Calculated properties

chlorine-passivated (2×1) reconstruction of the germanium (001) surface, outside the reaction site, reaction PH3(g) → PH2* + H* (dissociative adsorption) at the two atoms of one dimer (bare Ge and bare Ge), 2.56 nm² cell by r²SCAN+rVV10 → length of the new P-Ge bond in the product 2.32 Å, length of the new H-Ge bond in the product 1.53 Å